Calculated properties

Calculations on an antiparallel bilayer of H-WTe2 on HfS2 with its upper layer shifted 7/12 of the cell's long diagonal from AbC CbC stacking (sites lettered from the bottom, anions in capitals, strained to a common lattice, AbC AcA is at 1/3) with r2SCAN+rVV10 (remark: not checked against measurements; rough, as the gap is nearly or fully closed) yield an energy relative to AbC AcA stacking of 29.51 meV per unit cell, an interlayer spacing between the facing atomic planes of 3.444 Å and an electrostatic potential step (vacuum above minus below) of 272.7 mV. Calculations on an antiparallel bilayer of H-WTe2 on PtS2 in AbC BaB stacking (site order bottom to top, uppercase = anion, coherently strained layers) with r2SCAN+rVV10 (remark: not checked against measurements) yield an energy relative to AbC AcA stacking of 18.60 meV per unit cell, an interlayer spacing between the facing atomic planes of 3.285 Å, an electrostatic potential step (vacuum above minus below) of 237.0 mV, an interlayer shear mode of rigid layers of 14.1 cm-1, an interlayer breathing mode of rigid layers of 25.1 cm-1 and an electron transfer from the lower layer to the upper of -7.17 ×10¹² cm⁻².